Computed values

| Crystal | Space group | Case | Theory | Remark | Result |
|---|---|---|---|---|---|
| In3GaAs2Sb2 | No. 25 | Bi_Sb, 1 in 8 | HSE | - | theoretical HOMO-LUMO energy gap ΔEHL 0.000 eV |
| barium titanium iron oxide Ba3TiFe2O9 | No. 164 | Ga_Fe (site 3 of 3), 1 in 4 | HSEsol | - | theoretical HOMO-LUMO energy gap ΔEHL 1.360 eV; total magnetic moment per cell 11 μB; maximum site-projected spin moment 4.208 μB |
| cadmium mercury selenide Cd3HgSe4 | No. 6 | P_Se (site 3 of 4), 6.25% P | GGA-PBEsol | - | theoretical HOMO-LUMO energy gap ΔEHL 0.000 eV; theoretical maximum gap around the Fermi energy 0.264 eV |
| copper cobalt nickel oxide CuCoNiO4 | No. 74 | neutral Vac_Cu, 28-atom cell | GGA-PBEsol | - | theoretical HOMO-LUMO energy gap ΔEHL 0.000 eV |
| magnesium chromium cobalt sulfide Mg2CrCo3S8 | No. 166 | Sn_Co, 1 in 6 | LDA | not the ground state | theoretical HOMO-LUMO energy gap ΔEHL 0.000 eV |
| Ca6Sn2NF | I4/mmm | As substituting for Sn, 1 in 6 | LDA | - | theoretical HOMO-LUMO energy gap ΔEHL 0.000 eV |
| orthorhombic PbCl2 | - | Ga_Pb, 1 in 8 | DD-r2SCANH | - | theoretical HOMO-LUMO energy gap ΔEHL 2.671 eV; total magnetic moment per cell 1 μB; maximum site-projected spin moment 0.438 μB |
| Ga5N2PAs2 | R3m | Te substituting for As (site 2 of 2), 1 in 8 | HSE | - | theoretical HOMO-LUMO energy gap ΔEHL 0.000 eV |
| RuAl2 intermetallic | No. 139 | vanadium-on-Al substitution, 1 in 18 | r²SCAN | doubtful: the moment doesn't fit the electron count, so bands are partly filled on this k-mesh | theoretical HOMO-LUMO energy gap ΔEHL 0.000 eV |
| TiSn3S7Se | No. 160 | As_S (site 3 of 3), 1 in 14 | LDA | - | theoretical HOMO-LUMO energy gap ΔEHL 0.000 eV |
| In2AlPSb2 | P3m1 | neutral In-on-Al antisite (next to 4 Sb), 48-atom cell | HSE | - | theoretical HOMO-LUMO energy gap ΔEHL 0.075 eV |
| Hf3Ni4As4 | Fmm2 | neutral Ni-on-As antisite (site 2 of 2), 33-atom cell | HSE | - | theoretical HOMO-LUMO energy gap ΔEHL 0.000 eV |
| In5GaAs2Sb4 | No. 1 | - | GAM | - | theoretical HOMO-LUMO energy gap ΔEHL 0.000 eV |
| cadmium mercury zinc telluride CdHg3Zn2Te6 | No. 6 | neutral Vac_Zn (site 1 of 2), 24-atom cell | GGA-PBEsol | - | theoretical HOMO-LUMO energy gap ΔEHL 0.000 eV |
| In2Ga2P3As | No. 160 | neutral H_i, 48-atom cell | BLYP | - | theoretical HOMO-LUMO energy gap ΔEHL 0.000 eV |
| Sn2Ge6Se3Te5 | No. 6 | Ga_Ge (site 3 of 6), 8.33% Ga | HSE | - | theoretical HOMO-LUMO energy gap ΔEHL 0.000 eV |
| vanadium oxide V3O7 | No. 59 | neutral Li_i, 40-atom cell | HISS | - | theoretical HOMO-LUMO energy gap ΔEHL 1.440 eV; total magnetic moment per cell 5 μB; maximum site-projected spin moment 0.787 μB |
| Ca2AgO6At | No. 146 | Se_At, 1 in 4 | HSE | doubtful: a missing or small moment may come from starting with too little spin, or none | theoretical HOMO-LUMO energy gap ΔEHL 0.000 eV |
| Na3Cu2SbO6 | C2/m | Bi substituting for Cu, 1 in 6 | HSE | not the ground state | theoretical HOMO-LUMO energy gap ΔEHL 0.000 eV; total magnetic moment per cell 4 μB; maximum site-projected spin moment 0.736 μB |
| In3Ga4P3As4 | No. 8 | Se_P (site 2 of 3), 1 in 9 | HSE | - | theoretical HOMO-LUMO energy gap ΔEHL 0.000 eV |
| NaGeSb | No. 186 | Si_Sb, 1 in 8 | HSE | - | theoretical HOMO-LUMO energy gap ΔEHL 0.000 eV |
| LiTaIrAl | F-43m | neutral Ta-on-Li antisite, 32-atom cell | r²SCAN | doubtful: the moment doesn't fit the electron count, so bands are partly filled on this k-mesh | theoretical HOMO-LUMO energy gap ΔEHL 0.000 eV |
| barium tin oxide Ba3SnO | No. 74 | - | HSE03 | - | theoretical HOMO-LUMO energy gap ΔEHL 0.000 eV |
| In3Al3P5As | No. 1 | Si_In (site 2 of 3), 1 in 6 | LDA | - | theoretical HOMO-LUMO energy gap ΔEHL 0.000 eV |
| MgIn2GeO6 | R3 | neutral In vacancy (site 2 of 2), 40-atom cell | RS-DDH | - | theoretical HOMO-LUMO energy gap ΔEHL 1.948 eV; total magnetic moment per cell 3 μB; maximum site-projected spin moment 0.756 μB |
| Si2N2O | No. 36 | Ru_Si, 6.25% Ru | GGA-PBEsol | - | theoretical HOMO-LUMO energy gap ΔEHL 1.130 eV |
| NpSeO5 | - | N substituting for O (site 3 of 3) in a sheet, 5% N | HSEsol | - | theoretical HOMO-LUMO energy gap ΔEHL 2.393 eV; total magnetic moment per cell 3 μB; maximum site-projected spin moment 1.114 μB |
| titanium tin platinum selenide TiSn2PtSe8 | No. 156 | - | r2SCAN+rVV10 | - | theoretical HOMO-LUMO energy gap ΔEHL 0.035 eV |
| silver aluminum tin selenide AgAlSnSe4 | No. 74 | - | PBEsol+D3(BJ) | - | theoretical HOMO-LUMO energy gap ΔEHL 0.043 eV |
| platinum silver oxide PtAgO2 | No. 10 | Pd_Ag (site 2 of 2), 1 in 6 | AM05 | - | theoretical HOMO-LUMO energy gap ΔEHL 0.000 eV |
| InGa6As6Sb | No. 8 | neutral Vac_Ga (site 3 of 6), 42-atom cell | HSE | - | theoretical HOMO-LUMO energy gap ΔEHL 0.000 eV |
| K2MgH4Cr2O10 | P-1 | As substituting for O (site 3 of 5), 1 in 20 | HSE | - | theoretical HOMO-LUMO energy gap ΔEHL 1.429 eV; total magnetic moment per cell 1 μB; maximum site-projected spin moment 0.241 μB |